DFT results

Compound, Symmetry, Functional, Result
intermetallic TiNi9Zn2, P4/mmm, r²SCAN, spectral extent of optical hyperbolicity 0.00 eV; average interband ε₂ between 800 and 2500 nm 54
C8H8I2NO2Rh, P-1, r2SCAN+rVV10, formation energy per atom -0.2 eV/atom
YScAgGa, F-43m, r²SCAN, volume-normalised absorption cross-section of a small spherical particle in water over 400–700 nm 17 μm²/μm³; volume-normalised absorption cross-section of a small spherical particle in water over 700–1350 nm 6.3 μm²/μm³
MgRh2Al3, Cmcm, r²SCAN, wavelength of the dip in reflectivity 430 nm; R_min at the reflectivity dip 27 %
Na2W4O13, C2/m, r²SCAN, mass density 6.29 g/cm³
TiIrCuSn, F-43m, r²SCAN, average QTAIM atomic volume of Ti 9.9 Å3; average QTAIM atomic volume of Ir 22.5 Å3; average QTAIM atomic volume of Cu 12.9 Å3; average QTAIM atomic volume of Sn 16.7 Å3
intermetallic FeCuZn2, R-3m, r²SCAN, formation energy per atom 0.0 eV/atom
Cs2C2O4, P21/c, r2SCAN shifted to the HSE06 gap, optical absorption edge at 1 μm⁻¹ (direct transitions only) 5.99 eV; calculated absorption onset relative to the band gap 0.07 eV; optical absorption edge at 10 μm⁻¹ (direct transitions only) 7.06 eV; direct-transition absorption coefficient α(589 nm) 0.00 per μm; ideal PCE at 0.5 μm absorber thickness (direct transitions only) 0.0 %